First-principles data

With r²SCAN molecular dynamics, we obtain for one impact of a neutral 25 eV Xe atom on pristine Mo(110) (normal incidence, impact line 0.87 Å from a top Mo atom and 0.84 Å from another Mo atom 2.1 Å below the top, slab at 0 K) (remark: one trajectory, not a mean) a final kinetic energy of the remaining atoms after 482 fs of 5.27 eV, an end-of-run PE gain (after 482 fs) of 5.55 eV and a dissipated energy E<sub>diss</sub> from damping that mimics the surrounding solid (end of run, 482 fs) of 12.28 eV.

Calculations on one impact of a neutral 25 eV Ar atom on Si(111) fully capped with H on top Si sites, 5.2 nm⁻² of which have been exchanged for Br (normal incidence at 0 K, aimed 0.1 Å off the highest Si, the path missing an H 1.5 Å above the top by 0.11 Å and a top-level Si by 0.10 Å) with r²SCAN molecular dynamics (remark: one trajectory, not a mean) yield a final kinetic energy of the remaining atoms after 367 fs of 6.06 eV, an end-of-run PE gain (after 367 fs) of 9.00 eV and a dissipated energy E<sub>diss</sub> from damping that mimics the surrounding solid (end of run, 367 fs) of 7.58 eV.

Calculations on one impact of a neutral 5 eV H atom on single free-standing layer of hexagonal BN (incident along the normal, aimed at a point 0.1 Å from the highest B atom, on a line that passes 0.10 Å from B at the top and 1.38 Å from N at the top, slab at 0 K) with r²SCAN molecular dynamics (remark: one trajectory, not a mean) yield a final kinetic energy of the remaining atoms after 77 fs of 0.34 eV, an end-of-run PE gain (after 77 fs) of 0.39 eV and a dissipated energy E<sub>diss</sub> from damping that mimics the surrounding solid (end of run, 77 fs) of 0.00 eV.

Calculations on one impact of a neutral 35 eV Ar atom on bare MgO(100) surface (incident along the normal, aimed at a point 0.1 Å from the middle of the widest gap between the top atoms, on a line that passes 1.40 Å from O at the top and 1.45 Å from Mg at the top, slab at 0 K) with r²SCAN molecular dynamics (remark: the total energy wasn't well conserved; one trajectory, not a mean) yield a final kinetic energy of the remaining atoms after 361 fs of 8.99 eV, an end-of-run PE gain (after 361 fs) of 8.48 eV and a dissipated energy E<sub>diss</sub> from damping that mimics the surrounding solid (end of run, 361 fs) of 11.54 eV.

With r²SCAN molecular dynamics, we obtain for one impact of a neutral 25 eV Ar atom on bare Cu(100) (incident along the normal, on a line that passes 0.95 Å from Cu at the top and 1.75 Å from Cu at the top, slab at 0 K) (remark: one trajectory, not a mean) a final kinetic energy of the remaining atoms after 213 fs of 5.93 eV, an end-of-run PE gain (after 213 fs) of 6.44 eV and a dissipated energy E<sub>diss</sub> from damping that mimics the surrounding solid (end of run, 213 fs) of 9.27 eV.